DFT results

wurtzite MnSe(10-10), 3.6 Å slab by GGA-PBEsol (remark: not the ground state) => γ_surf 0.39 J/m^2
Hf2SnSe6 in P-31m, #162, nanosheet, 1 ML by DFT-LDA => electron affinity 5.88 eV